Simulation summary

clean W(110), reaction MoOCl4 → MoOCl3* + Cl* at a full inhibitor layer of trimethoxy(propyl)silane (bound by Si(nPr)(OMe)3 → SiC5H13O2* + CH2O* + ½ H2; 2.0 per nm²), 1.48 nm² slab cell, gas phase at 10 Pa / transition-state theory on r2SCAN+rVV10 (remark: not checked against measurements; a product has no bond to the surface, and might desorb; each molecule is taken to wait as the bound ion; the adsorbed precursor is ionized, so this holds only at about one per cell; the inhibitors move aside, over an unknown barrier; the product can fall back, so it assumes a further step that takes 1 s; with estimated vibrations) / lg(r_net / s⁻¹) per site, competing pathways excluded, T = 250 °C: -0.5 / lg(r_net / s⁻¹) per site, competing pathways excluded, T = 400 °C: -0.7 / lg(r_net / s⁻¹) per site, competing pathways excluded, T = 550 °C: -0.8